Task: estimate the HSE06 result for In on Ti's site in rutile TiO2 [P42/mnm] (remark: a lower state may be missing; a charge may not be stable; not checked against measurements).
Answer: zero-phonon line (ZPL) for electron capture at q = 0 3.15 eV, reorganisation energy λ for electron capture by a centre of charge 0 1.26 eV, mean energy of the phonons coupled to electron capture by a center of charge 0 57 meV, S (Huang–Rhys, lower bound) for e⁻ capture at q = 0 22.0, classical electron capture barrier ΔEb (initial charge 0) 0.72 eV and peak emission energy Eem for electron capture at charge 0 (if radiative) 1.90 eV

Q: What does r2SCAN+rVV10 give for zinc blende Al0.75Sc0.25N with Ti on 12.5% of the cation sites and compensating vacancies on 4.17% of the cation sites (stress-free, one quasi-random Al28Sc12Ti6N48 cell)?
A: The V/N_cation is 23.30 Å^3.

Task: estimate the r2SCAN+rVV10 result for Ti-doped monoclinic HfO2 (P21/c) with 6.25% of cation sites substituted (-2% biaxial strain relative to the polar phase's (001) plane, lowest-energy orientation for this phase, one Hf30Ti2O64 SQS cell).
Answer: ⟨Z*⟩ of Ti 5.13 e, ⟨Z*⟩ of Hf 5.18 e and ⟨Z*⟩ of O -2.59 e

Q: What does B2GP-PLYP-D3(BJ)//ωB97X-D3(BJ) give for the gas-phase dissociative ionization e⁻ + InCl2(dmae) → InCl2⁺ + dmae + 2 e⁻ (dmae: 2-dimethylaminoethoxo) (remark: not checked against measurements)?
A: The reaction threshold energy from thermochemistry at 0 K is 12.31 eV.

Q: What does HSE06 give for polar orthorhombic (Pca21) Hf0.5Zr0.5O2 with La on 18.8% of the cation sites and compensating vacancies on 4.69% of the O sites (fully relaxed (zero stress), one Hf13Zr13La6O61 SQS realization, single ferroelectric domain, Voigt axes 1 ∥ long lattice vector and 3 ∥ P counted from fluorite) (remark: not checked against measurements; the polar phase is strongly distorted; functionals disagree widely)?
A: The e33 is -0.54 C m⁻².

Task: estimate the B2GP-PLYP-D3(BJ)//ωB97X-D3(BJ) result for the gas-phase ion-pair formation e⁻ + Ni(C2Me2)(CO)3 → Ni(C2Me2)(CO)2⁻ + CO⁺ + e⁻ (C2Me2: 2-butyne) (remark: not checked against measurements; the double hybrid and the other functionals disagree).
Answer: reaction threshold energy from thermochemistry at 0 K 15.35 eV

Q: What does ωB97M-V//ωB97X-D3(BJ) give for the product complex of the gas-phase abstraction Pt(acac)2 + OH → Pt(CH3C(O)CHC(CH2)O)(acac) + H2O (doublet; acac: acetylacetonate) (remark: not checked against measurements)?
A: The relative enthalpy at 298 K (vs. separated reactants) is -120.0 kJ/mol.

Q: What does HSE06 ΔSCF on r2SCAN+rVV10 geometries give for a Cl atom (bonded to Si of the surface) of reacted SnCl4 (split into Cl3Sn (on Si) and Cl (on Si)) on Si(100)-(2×1):H with H–Si–Si–H dimers (coverage 0.85 × 10¹⁴ cm⁻²) (remark: its lab check passed, but had no case like this; other products may be lower)?
A: The EB(Cl 2p3/2) (adsorbate-free surface E_vac = 0, calibrated to one experimental line) is 203.77 eV.

Task: estimate the HISS result for GeO2/Ge(001) interface with a nearby oxygen vacancy (at a depth of 1.5 Å in amorphous GeO2 from interface 1, 2-fold coordinated by Ge) (remark: one site in one model; shallow levels aren't counted).
Answer: stable charge state throughout the Ge band gap 0.00 e

Task: estimate the r2SCAN+rVV10 result for Cr in place of Al at the 180° domain wall on (10-10) in wurtzite AlN (the zigzag inversion boundary IDB*, charge 0, one defect per 93 Å² of wall, wall moving held flat) (remark: not checked against measurements).
Answer: energy barrier for the DW to step through the point defect, easy direction of motion 2.813 eV, energy barrier for the DW to step through the point defect, hard direction of motion 3.084 eV, overall energy barrier for the domain wall to pass the defect, easier direction 3.378 eV, largest overall uphill energy for the domain wall to get past the defect, harder of the two directions 3.380 eV and intrinsic domain-wall motion barrier (no defect) for the same wall area 3.109 eV

Q: What does HSE06 on r2SCAN geometries give for an O atom (bonded to 3 In and 1 Ga; 3.00 Å from the defect) at an O vacancy (charge +2; the missing O was bonded to 2 In, 1 Ga and 1 Zn; nearest metals Zn at 2.0 Å, Ga at 2.4 Å, In at 2.4 Å, In at 2.4 Å and Zn at 3.2 Å) in a-In–Ga–Zn–O with cation ratio In:Ga:Zn = 2:1:2 (remark: such values missed their lab check; a learned potential made the glass; includes a lasting rearrangement of the glass)?
A: The C_Q (e²qQ/h) of ¹⁷O is -0.93 MHz.

Task: estimate the transition-state theory on ωB97M-V//PBE0-D3(BJ) result for the gas-phase reaction B(OMe)3 + HF → BF(OMe)2 + MeOH (remark: not checked against measurements; the barrier from the reactants' complex may be much higher).
Answer: base-10 logarithm of the per-molecule reaction rate in s⁻¹ at 200 °C and p(co-reactant) = 100 Pa -4.5, base-10 logarithm of the per-molecule reaction rate in s⁻¹ at 300 °C and p(co-reactant) = 100 Pa -3.2 and base-10 logarithm of the per-molecule reaction rate in s⁻¹ at 400 °C and p(co-reactant) = 100 Pa -2.2

Task: estimate the LAK ΔSCF on r2SCAN geometries result for an In atom (with a share of the trapped electrons; neighbours O at 2.16, 2.19, 2.35 and 2.44 Å; nearest metal In at 2.97 Å; 4.5 Å from the defect) at interstitial H (charge -1; as a hydroxyl; nearest metals Zn at 2.5 Å, In at 2.7 Å, Zn at 2.7 Å, Ga at 3.0 Å and Zn at 3.2 Å) in amorphous InGaZnO4 with a low mass density of 5.24 g cm⁻³ (remark: not checked against measurements; a learned potential made the glass; metals trap two of the electrons, and in HSE06 such forms are almost never as stable as charge +1; includes a lasting rearrangement of the glass; without the cell's charged background, about 0.2 eV higher per unit of positive charge).
Answer: ΔBE(In 3d) relative to the In mean in the defect-free film -0.61 eV

Q: What does r2SCAN with HSE06 band edges + a polaron self-interaction correction give for the Er_Zr defect in HfZrO4 [P-1] (alloy with ordered site occupancies) (remark: a charge may not be stable; the host's gap may be too narrow; the carriers probably lie mostly on the host's atoms; this method missed its lab check; 4f levels left out)?
A: The charge-state transition level (+1/0) referenced to the VBM is 0.65 eV, the charge-state transition level (+1/0) under the CBM is 4.72 eV, the charge-state transition level (0/-1) referenced to the VBM is 0.80 eV and the charge-state transition level (0/-1) under the CBM is 4.58 eV.

Task: estimate the ωB97M-V/SMD//B3LYP-D4 with 12 explicit outer waters result for [CdCl2(H2O)4] in aqueous solution (singlet octahedral complex).
Answer: net intrinsic atomic orbital charge of the outer-sphere water molecules 0.10 e

Task: estimate the optB88-vdW on rev-vdW-DF2 geometries result for an ordered monolayer of the phosphonic acid C4H11O3P (R-PO(OH)2 → RPO3H* + ½ H2, R = butyl) on W(110) (clean surface) (areal density 4.04 nm⁻², 2-molecule supercell) (remark: not checked against measurements).
Answer: SAM formation energy per molecule vs the unfunctionalized surface and gas-phase precursor (negative if exothermic) -3.17 eV